DFT results

crystal & system & functional & remark & result \\
\hline
bare NiAl (110) substrate & surface Ni atom (bonded to H, 6 Al and 4 Ni, and to Si of the adsorbate; level with the adsorbate-free surface's top heavy atom; one of 2 alike) beside intact adsorbed SiH4, coverage 1.08 per nm² & r²SCAN ΔSCF on r²SCAN+rVV10 geometries & its lab check passed, but had no case like this; partly dissociated, with a bond stretched by over 18% & core-level Ni 2p3/2 binding energy (from the Fermi level, calibrated to one measured line) 853.39 eV; core-level Ni 2p3/2 binding-energy shift (relative to the substrate's own line) 0.51 eV; initial-state part of the Ni 2p3/2 shift (relative to the substrate's own line) 0.54 eV; final-state (screening) part of the Ni 2p3/2 shift (relative to the substrate's own line) -0.03 eV \\
clean (010)-oriented NiSi surface (Pnma convention, b shorter than a and c) & surface Ni atom (bonded to 4 Si, and to In of the adsorbate; level with the adsorbate-free surface's top heavy atom) beside reacted InCl3 (split into In (on Ni) and 3 × Cl (on Si)), coverage 0.89 per nm² & r²SCAN ΔSCF on r²SCAN+rVV10 geometries & its lab check passed, but had no case like this; the thin slab distorts; the surface is metastable, as it has a lower form; its calibration, in a metal, may not carry over; other products may be lower & core-level Ni 2p3/2 binding energy (from the Fermi level, calibrated to one measured line) 853.20 eV \\
gaseous bis(1-dimethylamino-2-methyl-2-propoxo)nickel (Ni(dmamp)2) & Ni atom (bonded to 2 O and 2 N), isolated molecule & r²SCAN ΔSCF on r²SCAN+rVV10 geometries & its lab check passed, but lacked some of these elements; its calibration, in a metal, may not carry over; functionals disagree widely; less sure for a transition metal in a compound & core-level Ni 2p3/2 binding energy (from the vacuum level, calibrated to one measured line) 859.00 eV \\
bare Ni(100) & surface Ni atom (bonded to 12 Ni; 1.7 Å below the surface's top heavy atom; one of 16 alike) & RPBE ΔSCF on r²SCAN+rVV10 geometries & its calibration, in a metal, may not carry over; about the mean of a spin-split line & core-level Ni 2p3/2 binding energy (from the Fermi level, calibrated to one measured line) 852.10 eV \\
gaseous bis(1-dimethylamino-2-propoxo)nickel (Ni(dmap)2) & Ni atom (bonded to 2 O and 2 N), isolated molecule & RPBE ΔSCF on r²SCAN+rVV10 geometries & its lab check passed, but lacked some of these elements; its calibration, in a metal, may not carry over; functionals disagree widely; less sure for a transition metal in a compound & core-level Ni 2p3/2 binding energy (from the vacuum level, calibrated to one measured line) 858.63 eV \\